DFT results

At the r2SCAN level, Mg5Au6Sn (Cmmm) shows a states at Fermi level with spin-orbit coupling of 0.27 per eV per atom.
At the r2SCAN level, BaCaRh₂N₂ (P4̄m2, No. 115) shows a quadrupole coupling size (N) of 2.36 MHz and a highest NQR line (N) of 1.81 MHz.
At the r2SCAN+rVV10 level, Cs2USe3 (C2/m) shows a sizes of spin moments (with spin-orbit coupling, U) of 1.86 μB.
According to r2SCAN, TiPd6Cu (P4/mmm) has a field gradient Vzz (Ti) of -1.17 ×10²¹ V/m², a field gradient's asymmetry (Ti) of 0.00, a quadrupole coupling size (Ti) of 6.98 MHz, a highest NQR line (Ti) of 1.50 MHz, a field gradient Vzz (Cu) of -0.23 ×10²¹ V/m² and a field gradient's asymmetry (Cu) of 0.00.